HBr adsorbed on β-Si3N4(0001) with 6.0 F and 6.0 NH per nm², coverage 0.67 per nm², intact; HSE06-D3//r2SCAN+rVV10 (remark: not checked against measurements); adsorption energy (negative if bound) -0.29 eV
HCl on clean hexagonal La2O3(0001), undissociated, 0.83 molecules/nm²; rev-vdW-DF2//r2SCAN+rVV10 (remark: not checked against measurements; at best metastable, as a reacted form is lower in r2SCAN+rVV10); adsorption energy (negative if bound) -0.22 eV
acetic acid adsorbed on fluorinated wurtzite ZnO(10-10), with 11.9 F per nm², coverage 0.75 per nm², intact; r2SCAN+rVV10 (remark: not checked against measurements; the surface is metastable, as it has a lower form); adsorption energy (negative if bound) -1.43 eV
ZrCl4 on amorphous SiO2 with 4.1 OH/nm², undissociated, 0.69 molecules/nm²; ωB97M-V//r2SCAN+rVV10 (remark: the same calculation in r2SCAN+rVV10 missed its lab check; distant slab atoms move, so it may depend on the cell's size; one small patch, and a learned potential made the glass; the surface is metastable, as it has a lower form); adsorption energy (negative if bound) -1.40 eV